r2SCAN+rVV10 predicts that BiRhBaSb (No. 129) has an imaginary part of the interband dielectric function at 0.5 eV of 27, an imaginary part of the interband dielectric function at 0.75 eV of 26, an imaginary part of the interband dielectric function at 1 eV of 9.2, an imaginary part of the interband dielectric function at 1.25 eV of 5.8, an imaginary part of the interband dielectric function at 1.5 eV of 8.3 and an imaginary part of the interband dielectric function at 2 eV of 7.8.
r2SCAN+rVV10 predicts that PaLiI4 (No. 12) has an in-plane electron mass of 1.0 mₑ, a me* (DOS) of 2.0 mₑ, an effective DOS Nc (T = 300 K) of 7.1e+19 cm^-3, an energy of the next same-spin conduction band above the lowest conduction band of 0.12 eV, an energy of the opposite-spin conduction band minimum above the CBM of 0.22 eV and an effective mass (holes) of 4.3 mₑ.